DFT results

| Compound | Space group | System | Theory | Remark | Smallest-magnitude principal value of the ⁶⁹Ga hyperfine tensor [MHz] | ⁶⁹Ga A-tensor eigenvalue of intermediate magnitude [MHz] | Principal value of A(⁶⁹Ga) with the greatest magnitude [MHz] |
|---|---|---|---|---|---|---|---|
| gallium monoarsenide (GaAs) | - | Ga_As–Ga_As, charge +1, spin 1/2, about Cs symmetry, nucleus: Ga with 4 As at 2.44 to 2.45 Å, 5.72 Å from the atom with the most spin, mean of 2 alike | HSE06 | the ground state is unsure; the isotropic part lacks core polarization | 17.4 | 18.2 | 39.5 |
| wurtzite GaN | P63mc | Sn on Ga's site next to a vacancy of N, charge +1, spin 1/2, about C1 symmetry, nucleus: Ga with 4 N at 1.93 to 1.95 Å, 6.51 Å from the atom with the most spin | HSE06 | the isotropic part lacks core polarization | 45.2 | 45.4 | 52.0 |
| monoclinic gallia | - | point defect Hg_Ga, charge 0, spin 1/2, on the Ga site with 6 O at a mean 2.00 Å, about C1 symmetry, nucleus: Ga with 4 O at 1.83 to 1.85 Å, 3.32 Å from the atom with the most spin | HSE06 | the isotropic part lacks core polarization | -25.2 | -29.6 | -30.1 |